- ruthenium silicide (Ru5Si) [Cmmm, No. 65]: MS-B86bl DOS within ~0.2 eV of E_F 0.976 states/eV per atom
- Ta2HfC2Si [I4mm, No. 107]: r²SCAN ρ_calc 11.31 g/cc, mean nearest-neighbour distance 2.282 Å, lattice parameter a 3.116 Å, c-axis length 17.92 Å, average distance from the Hf site to its 5 nearest neighbors 2.224 Å
- Zr2Al intermetallic [I4/mcm, No. 140]: GGA-PBEsol room-temperature resistivity 49 μΩ·cm; vs experimental value: Zr2Al (phase not stated): resistivity 80 μΩ cm (293 K)
- ZrMoTe4 [Pmmn]: LDA DOS within ~0.4 eV of E_F 0.752 states/eV per atom
- titanium tungsten boride (Ti2WB6) [R-3m, No. 166]: HSE compression modulus 304 GPa
- barium strontium oxide (BaSr3O4) [Pm-3m, No. 221]: optB88-vdW (remark: without LO-TO splitting) highest phonon wavenumber at q = 0 (without LO–TO splitting) 311 1/cm
- magnesium cadmium oxide (MgCdO2) [R-3m, No. 166], +0.8% biaxial strain parallel to (0001): GGA-PBEsol (remark: without LO-TO splitting) highest phonon wavenumber at q = 0 (without LO–TO splitting) 486 1/cm
- ZnO2 [Pa-3]: r²SCAN lattice parameter a 4.882 Å, ρ_calc 5.558 g/cc, mean nearest-neighbour distance 1.695 Å; vs experimental value: a = 4.871 Å (cubic, X-ray diffraction), density 5.5 g/cm³ (298 K)